{"formula": "4H-SiC", "sg": "P6_3mc, hexagonal", "case": "F substitutional on C neighboring a P substitutional on Si, 4H polytype, charge +1, spin 1/2, on the hexagonal site of Si and the quasi-cubic site of C, about C1 symmetry, nucleus: Si with 3 C at 1.86 to 1.88 Å, with the most spin", "xc": "DD-PBE0 on HSE06 geometries", "remark": "the isotropic part lacks core polarization", "isotropic ²⁹Si hyperfine coupling a [MHz]": -388, "axial ²⁹Si hyperfine coupling b (A∥ = a + 2b) [MHz]": -57.0}
{"formula": "diamond cubic Si", "sg": "Fd-3m", "case": "Au on Si's site next to interstitial H, charge 0, spin 1, about Cs symmetry, nucleus: Si with 3 Si at 2.33 to 2.35 Å and 1 Au at 2.48 Å, 2.48 Å from the atom with the most spin, mean of 2 alike", "xc": "r2SCAN on HSE06 geometries", "remark": "the ground state is unsure; the isotropic part lacks core polarization", "isotropic ²⁹Si hyperfine coupling a [MHz]": -63.3, "axial ²⁹Si hyperfine coupling b (A∥ = a + 2b) [MHz]": -16.0}
{"formula": "alpha-quartz SiO2", "sg": "P3_221, trigonal", "case": "O vacancy defect neighboring a Si vacancy defect, charge -1, spin 1/2, about C1 symmetry, nucleus: Si with 4 O at 1.60 to 1.62 Å, 6.52 Å from the atom with the most spin", "xc": "r2SCAN on HSE06 geometries", "remark": "the isotropic part lacks core polarization", "isotropic ²⁹Si hyperfine coupling a [MHz]": -1.94, "axial ²⁹Si hyperfine coupling b (A∥ = a + 2b) [MHz]": -0.47}
{"formula": "beta-Si3N4", "sg": "P6_3/m, hexagonal", "case": "Ge substitutional on Si neighboring an O substitutional on N, charge 0, spin 1/2, on the N site with 3 Si at a mean 1.73 Å, about Cs symmetry, nucleus: Si with 4 N at 1.71 to 1.76 Å, 2.78 Å from the atom with the most spin, mean of 2 alike", "xc": "DD-PBE0 on HSE06 geometries", "remark": "this charge is never the stable one; the isotropic part lacks core polarization", "isotropic ²⁹Si hyperfine coupling a [MHz]": -0.89, "axial ²⁹Si hyperfine coupling b (A∥ = a + 2b) [MHz]": -1.10}
{"formula": "hafnon (HfSiO4)", "case": "N substitutional on O neighboring interstitial H, charge -1, spin 1/2, about C1 symmetry, nucleus: Si with 4 O at 1.61 to 1.63 Å, 3.68 Å from the atom with the most spin", "xc": "DD-PBE0 on HSE06 geometries", "remark": "this charge is never the stable one; the isotropic part lacks core polarization", "isotropic ²⁹Si hyperfine coupling a [MHz]": -1.43, "axial ²⁹Si hyperfine coupling b (A∥ = a + 2b) [MHz]": -1.06}
{"formula": "sinoite (Si2N2O)", "case": "Fe substitutional on Si, charge +1, spin 3/2, about C1 symmetry, nucleus: Si with 1 O at 1.61 Å and 3 N at 1.71 to 1.76 Å, 2.99 Å from the atom with the most spin", "xc": "DD-PBE0 on HSE06 geometries", "remark": "the ground state is unsure; the isotropic part lacks core polarization", "isotropic ²⁹Si hyperfine coupling a [MHz]": -7.86, "axial ²⁹Si hyperfine coupling b (A∥ = a + 2b) [MHz]": -0.82}
{"formula": "zinc-blende Si0.5Ge0.5", "case": "interstitial Si, an ordered alloy, charge -1, spin 1/2, about C1 symmetry, nucleus: Si with 4 Ge at 2.38 to 2.40 Å, 5.17 Å from the atom with the most spin, the lower in isotropic coupling's size of 2 such", "xc": "PBEsol on HSE06 geometries", "remark": "the state is in doubt; probably depends on the cell's size; the isotropic part lacks core polarization", "isotropic ²⁹Si hyperfine coupling a [MHz]": -40.7, "axial ²⁹Si hyperfine coupling b (A∥ = a + 2b) [MHz]": -0.45}